{"formula": "bare (110) surface of RuAl", "case": "ordered monolayer of the carboxylic acid C13H23F3O2 (R-COOH → RCOO* + ½ H2, R = 12,12,12-trifluorododecyl)", "xc": "BEEF-vdW on rev-vdW-DF2 geometries", "remark": "not checked against measurements; r2SCAN+rVV10's magnetism here may be an artefact; a small difference, which magnifies errors", "incremental reaction energy per added molecule (3.19 → 3.99 nm⁻², negative if exothermic) [eV]": -2.5}
{"formula": "(Gd, H) co-doped rutile TiO2 (1 Ti-site Gd and 1 interstitial H in 16 f.u.)", "case": "lowest-energy arrangement identified, zero stress, space group P1, ideal rutile cell setting with a ≤ b", "xc": "PBEsol", "remark": "not checked against measurements; the rutile cell can't hold a distortion that may lower it", "cell parameter a [angstrom]": 4.589, "cell parameter along the b axis [angstrom]": 4.668, "unit cell parameter c [angstrom]": 2.988, "volume per formula unit [Å³]": 32.00, "largest deviation of α, β or γ from 90° [°]": 1.0}
{"formula": "SiH3 adsorbed on Ni-terminated δ-Ni2Si(100) (axes b < a < c) precovered with 2.9 CH2CHCH2 per nm²", "case": "supercell area of 1.05 nm²", "xc": "optB88-vdW//rev-vdW-DF2", "remark": "the same calculation in rev-vdW-DF2 missed its lab check on clean surfaces; the layer rearranges into a higher form than its reference, and a lower one may exist", "formation energy with SiH4(g) and H2(g) as reference states [eV]": -1.02, "ΔΔE_ads vs. clean surface (positive = weaker binding) [eV]": 0.62}
{"formula": "abstraction reaction WOF4 + GeH3 → WOF3 + GeH3F in the gas phase", "xc": "transition-state theory with Eckart tunneling on PBE0-D3(BJ)//ωB97X-D3(BJ)", "remark": "not checked against measurements; strong spin-orbit coupling is left out", "base-10 logarithm of the limiting high-pressure rate constant k_∞ in cm³ molecule⁻¹ s⁻¹ at 100 °C": -14.2, "base-10 logarithm of the limiting high-pressure rate constant k_∞ in cm³ molecule⁻¹ s⁻¹ at 200 °C": -13.9, "base-10 logarithm of the limiting high-pressure rate constant k_∞ in cm³ molecule⁻¹ s⁻¹ at 300 °C": -13.7, "base-10 logarithm of the limiting high-pressure rate constant k_∞ in cm³ molecule⁻¹ s⁻¹ at 400 °C": -13.5}
{"formula": "second transition state in the aqueous cleavage of the Si-O bond of Si(NH2)(OH)2-OSiH3 (a cluster model of silicon oxynitride) by HO2⁻ (keeping its O-O bond)", "case": "3 further explicit waters, etchant at 1 mol/L, associative path; at this point: H transfer", "xc": "ωB97M-V/SMD//B3LYP-D4", "Si–O(leaving group) Wiberg bond index": 0.53, "central Si atomic charge (IAO) [e]": 1.82, "IAO charge on the leaving O [e]": -1.02}
{"formula": "nitrogen outdiffusion at the molybdenum (100) surface", "case": "adsorbed nitrogen at 10.1 atoms per nm² (8 per cell), only the most loosely bound atom below the surface, moving from its most favorable site between 2.15 and 4.3 Å deep to the most favorable one at most 2.15 Å deep", "xc": "r²SCAN+rVV10 on rescaled rev-vdW-DF2 geometries", "remark": "not checked against measurements; not the effective barrier, as the route passes a lower minimum that would trap the atom", "E_TS − E_IS without zero-point energy [eV]": 1.23}
{"formula": "amorphous ZnSnO3", "case": "reaction Zn-O + NH3 → Zn-NH2 + H-O of one molecule with one Zn-O bond, at one 2.01 Å bond picked for a low transition state, with the attacked Zn bonded to 4 O, and the leaving O to 2 Sn and 1 Zn at angles of 98° and 132° to the bond", "xc": "r²SCAN+rVV10", "remark": "barely checked against measurements; a learned potential made the glass; other bonds change too; probably about 0.2 eV too low, to judge by coupled cluster on molecules; the search is unsure in glasses with a metal; the energy may include a settling of the glass; a higher saddle may lie on the way", "energy of the transition state with respect to the separated reactants (free molecule and glass) [eV]": 0.67}
{"formula": "2H-WSe2:V (P63/mmc, 12.5% W-site substitution, [V] = 2.0×10²¹ cm⁻³)", "case": "bulk layered material, ordered neutral dopants, lattice constants fixed at pristine r2SCAN+rVV10 values, SOC neglected", "xc": "LAK on r²SCAN+rVV10 geometries", "remark": "not checked against measurements", "ΔE on doping (lowest sublevel of the split CB edge, majority spin) [eV]": -0.065, "spectral weight (lowest level of the split CB edge, majority spin) [%]": 27, "doping-induced shift of the second-lowest majority-spin CBM sublevel [eV]": 0.058, "majority-spin spectral weight of the second-lowest split conduction-band-edge level [%]": 59}
{"formula": "the aqueous cleavage of the Si-N bond of Si(CH3)2(NH2)-NHSiH3 (a cluster model of SiCN) by HF with HCl", "case": "3 further explicit waters, etchant at 1 mol/L, its parts already together, associative path", "xc": "r²SCAN-D4/SMD//B3LYP-D4", "remark": "this method missed its lab check; in ωB97M-V/SMD it lies below a neighboring minimum, so is no barrier from that side", "Gibbs free energy of the second transition state (H transfer) relative to the separated reactants at 25 °C [kJ mol⁻¹]": -42.8}
{"formula": "monoclinic O2Zr", "sg": "P2_1/c", "case": "Sr-on-Zr substitution adjacent to a Nb-on-Zr substitution (Sr_Zr–Nb_Zr), q = -2, S = 1/2, approximately C1 symmetry", "xc": "r²SCAN on HSE06 geometries", "total spin-up minus spin-down population of the Nb atoms [electrons]": 0.71, "total spin-up minus spin-down population of the O atoms [electrons]": 0.20, "total spin-up minus spin-down population of the Sr atoms [electrons]": 0.00, "total spin-up minus spin-down population of the Zr atoms [electrons]": 0.09}
{"formula": "the reaction CNH2* → NH2* + C* on Si-terminated Mo5Si3(110)", "xc": "rev-vdW-DF2", "remark": "this method missed its lab check", "activation energy from the adsorbed reactant [eV]": 1.83}
{"formula": "N replacing O, plus added H, near the interface of an amorphous Al2O3 layer on amorphous InGaZn4O7", "case": "0.3 angstroms inside the Al2O3 (amorphous) from interface 1", "xc": "HISS", "remark": "one site in one model; a metastable level in HSE06; includes a wider rearrangement of the stack; the same calculation in HSE06 missed its lab check", "thermodynamic transition level ε(+3/+2) relative to the valence band maximum of amorphous InGaZn4O7 [eV]": 1.86}
{"formula": "Si(110), with one H on each top Si atom", "case": "etch step (*Si)(*SiH)2Si(NH2) + HCl(g) → (*Si)(*SiH)SiCl(NH2) + *SiH2 (HCl breaking the Si-Si chain bond), 1.25 nm² cell", "xc": "transition-state theory on HSE06-D3(BJ)//r²SCAN+rVV10 with a ωB97M-V cluster correction", "remark": "r2SCAN+rVV10 missed its lab check on barriers", "decadic logarithm of the barrier-crossing frequency per vacant site in s⁻¹ from the gas at 1 Torr and 25 °C": -20.9, "decadic logarithm of the barrier-crossing frequency per vacant site in s⁻¹ from the gas at 1 Torr and 250 °C": -10.7, "decadic logarithm of the barrier-crossing frequency per vacant site in s⁻¹ from the gas at 1 Torr and 600 °C": -5.3, "log base 10 of the per-second reaction rate constant of the adsorbed species at 25 °C": -15.5, "log base 10 of the per-second reaction rate constant of the adsorbed species at 250 °C": -3.3, "log base 10 of the per-second reaction rate constant of the adsorbed species at 600 °C": 3.2}
{"formula": "Co diffusion along the Σ5 (001) twist GB in fcc Cu", "xc": "RPBE", "remark": "the same calculation in r2SCAN missed its lab check", "activation energy Q for diffusion parallel to [310], incl. any defect formation [eV]": 0.73, "activation energy Q for diffusion parallel to [-130], incl. any defect formation [eV]": 0.73, "activation energy in the easiest direction minus the bulk value [eV]": -1.11, "activation energy of the triple product sδD_gb minus that of bulk diffusion (easiest direction) [eV]": -1.05}
{"formula": "amorphous InGaZnO4", "case": "O atom (bonded to 1 In, 1 Ga and 1 Zn; 2.62 Å from the defect) at an O vacancy holding one H (charge -1; as H on metal; the missing O was bonded to 1 In, 2 Ga and 1 Zn; nearest metals Ga at 1.5 Å, Zn at 1.7 Å, In at 2.4 Å, Ga at 2.5 Å and Ga at 2.9 Å)", "xc": "r2SCAN", "remark": "such values missed their lab check; a learned potential made the glass; it may ionize in a larger cell; metals trap two of the electrons, and in HSE06 such forms are almost never as stable as charge +1", "oxygen-17 quadrupolar coupling C_Q [MHz]": 5.39, "η_Q": 0.17}
{"formula": "alpha-Al2O3", "case": "Ru in an interstitial position (Ru_i), charge +3, spin 1/2, about C1 symmetry, nucleus: O with 3 Al at 1.86 to 2.11 Å and 1 Ru at 1.93 Å, 1.93 Å from the atom with the most spin", "xc": "PBEsol on HSE06 geometries", "¹⁷O A_iso [MHz]": -3.61, "¹⁷O dipolar hyperfine coupling T (A∥ = a_iso + 2T) [MHz]": -12.7, "¹⁷O quadrupolar coupling constant C_Q [MHz]": -3.20, "net unpaired spin inside the atomic Voronoi polyhedron [electrons]": 0.077}